We ran HSE06 on r2SCAN geometries on amorphous In-Ga-Zn oxide (In:Ga:Zn = 2:1:2) (defect-free) (remark: such values missed their lab check; a learned potential made the glass) and found that its mean size of the quadrupole coupling C_Q of ⁶⁷Zn, highest of 7 quenched samples is 24.6 MHz, its sample-to-sample 1σ of the mean ⁶⁷Zn quadrupolar coupling strength C_Q, 7 quenched samples is 1.9 MHz, its average magnitude of the ⁷¹Ga quadrupole coupling constant C_Q, mean of 7 quenched samples is 17.1 MHz, its mean size of the quadrupole coupling C_Q of ⁷¹Ga, lowest of 7 quenched samples is 16.1 MHz, its average magnitude of the ⁷¹Ga quadrupole coupling constant C_Q, maximum of 7 quenched samples is 19.1 MHz and its 1σ of the mean absolute ⁷¹Ga C_Q over 7 quenched samples is 1.0 MHz.
When the 60 Zn atoms in amorphous ternary oxide containing gallium and zinc in a mole ratio of 1 to 5 (undefected host, quenched structure no. 6) is calculated with HSE06 on r2SCAN geometries (remark: such values missed their lab check; a learned potential made the glass), the average absolute nuclear quadrupole coupling constant C_Q of ⁶⁷Zn across all sites is 21.7 MHz, the mean absolute ⁶⁷Zn C_Q of the 55 ZnO4 sites is 21.9 MHz and the mean absolute ⁶⁷Zn C_Q of the 5 ZnO5 sites is 19.1 MHz.
When the 18 Zn atoms in amorphous InGaZnO_x (In/Ga/Zn molar ratio 2/1/1) (undefected host, quenched structure no. 8) is calculated with HSE06 on r2SCAN geometries (remark: such values missed their lab check; a learned potential made the glass), the average absolute nuclear quadrupole coupling constant C_Q of ⁶⁷Zn across all sites is 22.8 MHz, the mean absolute ⁶⁷Zn C_Q of the 14 ZnO4 sites is 23.0 MHz and the mean absolute ⁶⁷Zn C_Q of the 3 ZnO5 sites is 26.4 MHz.
We ran LAK on r2SCAN geometries on amorphous InGaZnO_x (In/Ga/Zn molar ratio 1/1/2) (defectless) (remark: such values missed their lab check; a learned potential made the glass) and found that its mean size of the quadrupole coupling C_Q of ⁶⁷Zn, highest of 8 quenched samples is 25.2 MHz, its sample-to-sample 1σ of the mean ⁶⁷Zn quadrupolar coupling strength C_Q, 8 quenched samples is 1.4 MHz, its average magnitude of the ⁷¹Ga quadrupole coupling constant C_Q, mean of 8 quenched samples is 15.4 MHz, its mean size of the quadrupole coupling C_Q of ⁷¹Ga, lowest of 8 quenched samples is 13.4 MHz, its average magnitude of the ⁷¹Ga quadrupole coupling constant C_Q, maximum of 8 quenched samples is 17.0 MHz and its 1σ of the mean absolute ⁷¹Ga C_Q over 8 quenched samples is 1.3 MHz.